tetragonal Hg₂SSe in P4̄m2 was studied in DFT-HSE06, where its formation enthalpy equals -0.28 eV per atom.

tetragonal HfCoGe in P4/nmm was studied in r2SCAN+rVV10, where its formation enthalpy equals -0.62 eV per atom.

Within DFT-HSE06, Zn2SeTe in R3m (remark: doubtful: it includes the strain energy of another functional's geometry) is found to have a formation enthalpy of -0.71 eV per atom.

NiAs-type VS was studied in mBEEF, where its formation enthalpy equals -0.85 eV per atom. Experimentally, it has a formation enthalpy of -188 kJ/mol (B8, 298 K).

Within DFT-PBEsol, trigonal Pb₃Zn₃Se₅Te in P3m1 is found to have a formation enthalpy of -0.39 eV per atom.

hexagonal SrNiCuSi in P6₃mc was studied in PET-OMat-S (machine-learned potential), where its formation enthalpy equals -0.39 eV per atom.

Within PET-OMat-S (machine-learned potential), Y2Rh2In in Immm is found to have a formation enthalpy of -0.78 eV per atom.

monoclinic Zn₂Sn₂S₃Se in Cm was studied in WC (remark: doubtful: it includes the strain energy of another functional's geometry), where its formation enthalpy equals -0.50 eV per atom.

monoclinic Hg₂Cu₃ in C2/m was studied in BEEF-vdW, where its formation enthalpy equals 0.26 eV per atom.

rhombohedral Be₃ZnS₂Se₂ in R3m was studied in TM, where its formation enthalpy equals -0.83 eV per atom.

trigonal ZrGe₂O₆ in P3̄1m was studied in DFT (LDA), where its formation enthalpy equals -2.62 eV per atom.

Within r2SCAN+D3(BJ), rhombohedral Sc₂Te₃ in R3̄c is found to have a formation enthalpy of -1.43 eV per atom.

Within PET-OMat-S (machine-learned potential), tetragonal Fe₆AlGe in P4/mmm is found to have a formation enthalpy of -0.15 eV per atom.

Within SevenNet-l3i5+D3(BJ) (machine-learned potential), cubic Rb₂CaZnF₆ in Fm3̄m is found to have a formation enthalpy of -3.11 eV per atom.

tetragonal LiSr₂AuO₄ in P4/mmm was studied in DFT-PBEsol, where its formation enthalpy equals -1.99 eV per atom.

Within AM05, hexagonal LiMg in P6̄m2 is found to have a formation enthalpy of -0.02 eV per atom.

Within DFT-PBEsol, monoclinic Ca₄Pd₄ZnAg in C2/m is found to have a formation enthalpy of -0.62 eV per atom.

orthorhombic Zn₅TeSe₄ in Immm was studied in DFT-r2SCAN, where its formation enthalpy equals -0.46 eV per atom.

Pt2BrCl5I2 in Cm was studied in r2SCAN+D3(BJ) (remark: doubtful), where its formation enthalpy equals -0.60 eV per atom.

TiPtIn in P63/mmc was studied in TM, where its formation enthalpy equals -0.59 eV per atom.

PdPt3Te4 in C2/m was studied in DFT-HSE06, where its formation enthalpy equals -0.34 eV per atom.

Within MACE-MPA-0 (machine-learned potential), monoclinic IrRhAl₄ in C2/m is found to have a formation enthalpy of -0.76 eV per atom.

cubic FeCo₂Pb in Fm3̄m was studied in DFT (LDA), where its formation enthalpy equals 0.36 eV per atom.

Within PBEsol+D3(BJ), orthorhombic CaCdHgF₆ in Imm2 (remark: doubtful: it includes the strain energy of another functional's geometry) is found to have a formation enthalpy of -2.53 eV per atom.

tetragonal AgCuCdGeS₄ in I4̄ was studied in DFT (LDA), where its formation enthalpy equals -0.46 eV per atom.

RuCo2Ga3 in P4/mmm was studied in DFT-HSE06, where its formation enthalpy equals -0.20 eV per atom.

Within DFT-r2SCAN, CdZn4Se5 in R3m is found to have a formation enthalpy of -0.81 eV per atom.

Within optB86b-vdW, rhombohedral ZnGa₄P₄S in R3m (remark: doubtful: it includes the strain energy of another functional's geometry) is found to have a formation enthalpy of -0.50 eV per atom.

Within DFT-r2SCAN, monoclinic CrAgTe₄ in P2/m (remark: not the ground state) is found to have a formation enthalpy of -0.19 eV per atom.

orthorhombic Zr₂TiGeO₈ in C222 was studied in DFT-PBEsol, where its formation enthalpy equals -2.89 eV per atom.

Within DFT (LDA), CaLaRu2Sn2 in P4mm is found to have a formation enthalpy of -0.49 eV per atom.

Within DFT-r2SCAN, trigonal V₂Os in P3̄m1 is found to have a formation enthalpy of -0.43 eV per atom.